## Pt4S4Se3Te (space group Pm), Cl substituting for S (site 3 of 4), 1 in 8
r²SCAN+D3(BJ) results
average DOS within approximately ±0.4 eV of the Fermi level: 0.231 states/eV per atom

## Ti2RhN (space group R-3m), P substituting for N, 1 in 7
HSE results
average DOS within approximately ±0.4 eV of the Fermi level: 0.486 states/eV per atom

## Ag5 Au2 Cu1 (space group Pmm2)
LDA results
average DOS within approximately ±0.4 eV of the Fermi level: 0.275 states/eV per atom

## Zr2GaSb3 (space group P-4m2)
SCAN+rVV10 results
average DOS within approximately ±0.4 eV of the Fermi level: 0.359 states/eV per atom

## Cu1 Rh1 Ti1 (space group I4mm), neutral interstitial O, 27-atom supercell
HSE results
average DOS within approximately ±0.4 eV of the Fermi level: 0.354 states/eV per atom

## As1 Sc1 Se1 Y1 (space group R3m), neutral Se vacancy, 52-atom supercell
HSE results
average DOS within approximately ±0.4 eV of the Fermi level: 0.421 states/eV per atom

## Au1 Pt2 Sc3 (space group P4/mmm)
HSE results
average DOS within approximately ±0.4 eV of the Fermi level: 0.445 states/eV per atom

## C1 Ti1 V1 (space group I-4m2), neutral C vacancy (next to 2 Ti and 4 V), 30-atom supercell
GGA-PBEsol results
remark: doubtful: the average over energy may be far from the value at the Fermi level itself, and can even change the other way
average DOS within approximately ±0.4 eV of the Fermi level: 0.699 states/eV per atom

## Co1 Mg4 (space group C2/c), Fe on the Co site, on 1 of 6 sublattice sites
HSEsol results
average DOS within approximately ±0.4 eV of the Fermi level: 0.325 states/eV per atom
spin polarization P close to the Fermi level: -10.55 %
net magnetic moment of the simulation cell (spin only): 9.778 μ_B
maximum site-projected spin moment: 2.781 μ_B

## Cu2 Mg3 P4 Zn2 (space group P-3m1), neutral P vacancy (7-fold site), 33-atom supercell
GGA-PBEsol results
average DOS within approximately ±0.4 eV of the Fermi level: 0.164 states/eV per atom

## ZrNbAl4 (space group F-43m)
HSE results
average DOS within approximately ±0.4 eV of the Fermi level: 0.337 states/eV per atom

## HfZr3NbN5 (space group I4mm), neutral Hf vacancy, 50-atom cell
HSE results
remark: doubtful: the cells may differ in a second way, such as a distortion that only some of them made, so their differences needn't come from the stated change
average DOS within approximately ±0.4 eV of the Fermi level: 0.268 states/eV per atom

## Ni1 Pt1 Si8 Ti6 (space group Pm)
r²SCAN results
average DOS within approximately ±0.4 eV of the Fermi level: 0.561 states/eV per atom

## LaPt4Pd (space group P-6m2)
r²SCAN results
average DOS within approximately ±0.4 eV of the Fermi level: 0.629 states/eV per atom

## Co1 Ni5 Si6 (space group Pmm2), neutral Si vacancy (site 4 of 6), 48-atom supercell
GGA-PBEsol results
average DOS within approximately ±0.4 eV of the Fermi level: 0.306 states/eV per atom
spin polarization P close to the Fermi level: -7.78 %
net magnetic moment of the simulation cell (spin only): 1.17 μ_B
maximum site-projected spin moment: 0.603 μ_B

## ordered Hf0.2Zr0.8C (space group C2/m), W on the Zr site (site 1 of 2), on 1 of 12 sublattice sites
TM results
average DOS within approximately ±0.4 eV of the Fermi level: 0.196 states/eV per atom

## Ga1 Ir1 Mn1 Pt1 (space group I-4m2)
N12 results
average DOS within approximately ±0.4 eV of the Fermi level: 0.370 states/eV per atom
maximum site-projected spin moment: 3.400 μ_B

## O1 Pd1 Ti2 Zr1 (space group I4/mcm)
HSE results
average DOS within approximately ±0.4 eV of the Fermi level: 0.602 states/eV per atom

## Ga3 Ge1 Sr2 Zn4 (space group C222), neutral Ga on the Zn site (site 1 of 3), 30-atom supercell
GGA-PBEsol results
average DOS within approximately ±0.4 eV of the Fermi level: 0.324 states/eV per atom

## Pd5AuIn3 (space group P63/mcm), neutral Pd vacancy (11-fold site), 36-atom cell
vdW-DF-C09 results
average DOS within approximately ±0.4 eV of the Fermi level: 0.357 states/eV per atom

## ordered Hf0.2Ti0.8Te2 (space group P-3m1), neutral Ti on the Te site (site 4 of 5), 45-atom supercell
r²SCAN+D3(BJ)-ATM results
average DOS within approximately ±0.4 eV of the Fermi level: 0.587 states/eV per atom

## H3 Mg1 Ni2 (space group Cmce)
r²SCAN results
average DOS within approximately ±0.4 eV of the Fermi level: 0.259 states/eV per atom

## Ag12GaSn3 (space group P4/mmm), neutral Ag-on-Sn antisite (site 1 of 2), 32-atom cell
r²SCAN results
average DOS within approximately ±0.4 eV of the Fermi level: 0.297 states/eV per atom

## MgIrO4 (space group Pnc2), P substituting for O (next to 2 Ir and 1 Mg), 1 in 16
vdW-DF2 results
average DOS within approximately ±0.4 eV of the Fermi level: 0.634 states/eV per atom

## Ru1 Ta3 (space group Pm-3n), Pd on the Ru site, on 1 of 8 sublattice sites
N12-SX results
average DOS within approximately ±0.4 eV of the Fermi level: 0.412 states/eV per atom

## Ga2 La1 Sc1 (space group P4/mmm), Li on the Ga site, x_Li = 25%
revTPSS results
average DOS within approximately ±0.4 eV of the Fermi level: 0.654 states/eV per atom

## HfPdNiAl (space group P-6m2), neutral Ni-on-Pd antisite, 32-atom cell
v2-sregTM results
average DOS within approximately ±0.4 eV of the Fermi level: 0.555 states/eV per atom

## C1 N4 Nb3 Ti2 (space group P-6m2), neutral C vacancy, 40-atom supercell
v2-sregTM results
average DOS within approximately ±0.4 eV of the Fermi level: 0.448 states/eV per atom

## Pd9 Sb2 Zr1 (space group P4/mmm), neutral Pd vacancy (site 1 of 4), 24-atom supercell
r²SCAN results
average DOS within approximately ±0.4 eV of the Fermi level: 0.461 states/eV per atom

## Cr9 W4 (space group R-3m)
HSE results
average DOS within approximately ±0.4 eV of the Fermi level: 0.678 states/eV per atom

## C1 Ta1 Ti3 (space group C2/m)
r²SCAN results
average DOS within approximately ±0.4 eV of the Fermi level: 0.878 states/eV per atom

## Al8 Co1 Cu2 Ni2 Pt3 (space group I4mm)
GAM results
average DOS within approximately ±0.4 eV of the Fermi level: 0.338 states/eV per atom
spin polarization P close to the Fermi level: -9.42 %
maximum site-projected spin moment: 1.059 μ_B